Calculations on the reaction HfCl4 → HfCl3* + Cl* on bare Mo(110) slab (1.12 nm² supercell) with r²SCAN+rVV10 (remark: an unconfirmed saddle) yield a Bader partial charge on the reacting Mo atom in the transition-state structure of -0.01 e, a Bader partial charge on the reacting Hf atom in the transition-state structure of 1.64 e and a Bader partial charge on the reacting Cl atom in the transition-state structure of -0.68 e.